Crystal  Space group  System  Method  Remark  Result
bare Ru(0001)  -  N atom (bonded to 3 C, and to Ru of the surface) of intact adsorbed NEt3, coverage 0.99 per nm²  r2SCAN+rVV10  -  d(N–C) 1.49 Å; N–Ru bond length to the surface 2.38 Å; height h above the top non-H atom of the adsorbate-free slab 2.5 Å
w-CoO(0001) with a bridging OH density of 5.7 × 10¹⁴ cm⁻² (Co native oxide model)  -  reaction O-H* + Ru(tmm)(CO)3 → O-Ru(CO)3(tmm·H)* (Ru(tmm)(CO)3 = tricarbonyl(trimethylenemethane)ruthenium) at a full inhibitor layer of acetylacetone (enol) (bound by Hacac + OH* → C5H7O2* + H2O; 2.8 per nm²), less one molecule per cell,, 1.40 nm² cell  HSE06-D3(BJ)//r2SCAN+rVV10  not checked against measurements; other bonds change too  reaction energy to the adsorbed products, relative to the separated reactants -0.43 eV
an isolated pair of neutral As and La atoms  -  lowest electronic state found, positive if the La end is positive  scalar-relativistic r2SCAN  -  dipole at 1.3 Å internuclear separation 1.73 D; dipole at 1.4 Å internuclear separation 2.31 D; dipole at 1.5 Å internuclear separation 3.08 D; dipole at 1.6 Å internuclear separation 3.54 D; dipole at 1.8 Å internuclear separation 3.52 D; dipole at 2 Å internuclear separation 5.51 D
cadmium–thallium neutral-atom pair in isolation  -  lowest electronic state found, head-on collision, by centre-of-mass energy  scalar-relativistic CCSD(T)  not checked against measurements; lacks spin-orbit coupling, which matters here  minimum internuclear distance at a collision energy of 1 eV 2.340 Å; minimum internuclear distance at a collision energy of 3 eV 2.116 Å; minimum internuclear distance at a collision energy of 10 eV 1.837 Å; minimum internuclear distance at a collision energy of 30 eV 1.575 Å; minimum internuclear distance at a collision energy of 100 eV 1.287 Å
Al(CH3)2Cp adsorbed on Al/Sc-terminated Al3Sc(111)  -  -  rev-vdW-DF2  this method missed its lab check on binding energies  harmonic free energy of adsorption at 10 Pa and 200 °C 0.03 eV; harmonic free energy of adsorption at 10 Pa and 300 °C 0.32 eV; harmonic free energy of adsorption at 10 Pa and 400 °C 0.60 eV
silicon oxycarbide (amorphous, 9 at% C, 0 at% H, model formula Si42C10O64)  -  reaction Si-O + NH3 → Si-NH2 + H-O of one molecule with one Si-O bond, at one 1.61 Å bond picked as typical, with the attacked Si bonded to 4 O, and the leaving O to 2 Si at an angle of 129° to the bond  r2SCAN on r2SCAN+rVV10 geometries  not checked against measurements; the glass is a bond-switching model  ΔE(free molecule + empty glass → pre-reaction complex) -0.26 eV
amorphous In-Ga-Zn-O (In:Ga:Zn = 4:1:1)  -  O atom (neighbours In at 2.03 Å (which has 5 O), In at 2.09 Å (5 O), In at 2.19 Å (6 O); 2.68 Å from the defect) at an O vacancy (charge +2; the missing O was bonded to 3 In and 1 Ga; nearest metals Ga at 2.1 Å, In at 2.5 Å, In at 2.5 Å, In at 2.6 Å and Zn at 2.8 Å), 1 eV broadening, energy scale calibrated to ZnO's measured peak  r2SCAN with a full core hole  such values missed their lab check; a learned potential made the glass  oxygen K-edge XAS onset (0.25 Mb cross-section threshold) 530.72 eV; absorption-weighted mean photon energy ⟨E⟩ at the O K edge from 528 to 548 eV 538.11 eV; oxygen K-edge absorption peak energy (1st of 3 peaks) 531.7 eV; O K-edge XAS peak position (peak 2 of 3) 536.8 eV; E_peak (O K-edge absorption, peak 3 of 3) 538.6 eV
gas-phase dissociation PPhCl2⁻ → PCl2⁻ + Ph  -  -  ωB97M-V//ωB97X-D3(BJ)  not checked against measurements  E_diss at 0 K 2.86 eV
m-hafnium dioxide  -  interstitial Fe, charge 0, spin 1, about C1 symmetry, nucleus: O with 1 Fe at 2.04 Å and 4 Hf at 2.16 to 2.32 Å, 2.04 Å from the atom with the most spin  r2SCAN on HSE06 geometries  in a test radical the isotropic part was over 25% off the all-electron value  ¹⁷O A_iso -9.46 MHz; anisotropic part b of the ¹⁷O hyperfine interaction (A∥ = a_iso + 2b) -0.91 MHz
Be,O-codoped wurtzite Al0.75Sc0.25N with 4.17% of the cation sites occupied by Be and 4.17% of the anion sites by O  -  stress-free, one quasi-random Al34Sc12Be2N46O2 cell, lowest unconstrained path found for polarization reversal in 48 formula units  r2SCAN+rVV10  not checked against measurements  ferroelectric switching barrier 65.4 meV per formula unit
C  Fd-3m  Mg on C's site, charge -2, no free-carrier scattering, 1e20 defects/cm³  PBEsol (partly with r2SCAN force constants) + T-matrix and Boltzmann transport  the same calculation in r2SCAN missed its lab check on dopants that give free carriers; from a small supercell, whose images affect the defect strongly  mean phonon-defect scattering rate τ⁻¹ at a frequency of 4 THz 0.61 ns⁻¹; mean phonon-defect scattering rate τ⁻¹ at a frequency of 6 THz 4.8 ns⁻¹; mean phonon-defect scattering rate τ⁻¹ at a frequency of 8 THz 86 ns⁻¹; mean phonon-defect scattering rate τ⁻¹ at a frequency of 12 THz 100 ns⁻¹; mean phonon-defect scattering rate τ⁻¹ at a frequency of 16 THz 170 ns⁻¹; mean phonon-defect scattering rate τ⁻¹ at a frequency of 24 THz 110 ns⁻¹
PSG with a 1:8 P:Si atomic ratio (modeled as Si32P4O74)  -  one NO molecule, at one cell's bottleneck, in a ring of 7 Si, 2 P and 9 O atoms, centred 1.5 Å from the nearest atom of the undisturbed glass, closest contact N to O 2.16 Å  r2SCAN on r2SCAN+rVV10 geometries  not checked against measurements; the glass is a bond-switching model; the search can miss sites where the gas takes an electron or reacts  permeation barrier (highest point on the lowest-barrier path through the glass, relative to the free gas) 1.05 eV; diffusion barrier (highest point on the lowest-barrier path through the glass, relative to the lowest-energy site) 1.14 eV
Ir growth on Ir(111) by thermal ALD with alternating pulses of Ir(C2H4)2(acac) and HCOOH  -  doses: 10 Pa for 2 s then 100 Pa for 10 s, with 5 s purges, acac: acetylacetonate  a mean-field microkinetic model on optB88-vdW//rev-vdW-DF2 (worse than guessing on published processes)  this model missed its lab check; the model has no sink for the precursor's carbon, so any that stays limits growth  ALD window start temperature (temperature scan 50 to 400 °C) 325 °C
acidic Hf–O hydrolysis (cluster: Hf(OH)3-OHf(OH)3, model for: HfO2, etchant: aq. H3O⁺)  -  3 further explicit waters, etchant at 1 mol/L, hydrolysis  r2SCAN-D4/SMD//B3LYP-D4  this method missed its lab check; the change with temperature is unreliable; the metal has fewer neighbors than in many solids, so may react far more easily than its film; the metal may hold too few waters; ωB97M-V's barriers on metals are below measured ones; forms with a further bridge, which can be much lower, were left out  log10 of the pseudo-first-order Eyring rate constant per bond in s⁻¹ at 80 °C and 1 mol/L etchant 3.5; log10 of the pseudo-first-order Eyring rate constant per bond in s⁻¹ at 160 °C and 1 mol/L etchant 5.0
4H-SiC  P63mc  Ru on C's site, 4H polytype, quasi-cubic (k) C site, neutral, averaged over directions  PBEsol (partly with r2SCAN force constants) + T-matrix and Boltzmann transport  the same calculation in r2SCAN missed its lab check; from a small supercell, whose images affect the defect strongly  lattice contribution to the thermal conductivity at 300 K with 1 × 10¹⁷ defects per cm³ 421 W m-1 K-1; lattice thermal conductivity at 300 K for a defect concentration of 1 × 10¹⁸ cm⁻³ 405 W m-1 K-1; lattice thermal conductivity at 300 K for a defect concentration of 1 × 10¹⁹ cm⁻³ 322 W m-1 K-1; kph (300 K, defect conc. 1e20 cm⁻³) 143 W m-1 K-1
ZrO2:Y (Pca2₁, 6.25% cation-site substitution, 1.56% of O sites vacant for charge balance)  -  (001) film at -3% biaxial strain, one quasi-random Zr30Y2O63 cell, uniform polarization reversal with the polar and spacer layers swapping roles  r2SCAN+rVV10  -  volume per cation at the transition state 32.87 Å3; calculated band gap (at the transition state) 3.94 eV